We ran r2SCAN+rVV10//rev-vdW-DF2 on the dissociation of adsorbed CH3CHCH2 into adsorbed CH2CHCH2 and H on the Co/Si-terminated CoSi2(110) surface (remark: the same calculation in rev-vdW-DF2 missed its lab check) and found that its intrinsic activation energy of the surface step, from the adsorbed reactant is 0.77 eV and its transition-state energy relative to the gas-phase reactant is -0.76 eV. When the reaction CH3CH2CH2CH3* → CH3CH2CH2CH2* + H* on Ru/Si-terminated CsCl-type RuSi(110) is calculated with RPBE//rev-vdW-DF2, the transition-state energy relative to the gas-phase reactant is 1.61 eV. We ran r2SCAN-D4//ωB97X-D3(BJ) on the gas-phase dissociative electron attachment e⁻ + SiF3(NMe2) → SiF3⁻ + NMe2 (remark: not checked against measurements) and found that its thermochemical onset at 0 K is 2.01 eV. We ran DFT (PBEsol) on 1/2⟨111⟩ screw dislocation with an B interstitial in cubic Ta (tantalum metal) (space group Im-3m, #229) (Burgers vector b = 1/2⟨111⟩, ξ = ⟨111⟩, linear defect density of 1 per 8.5 Å) (remark: the same calculation in r2SCAN missed its lab check) and found that its binding energy to the dislocation (positive = attractive) is 0.69 eV.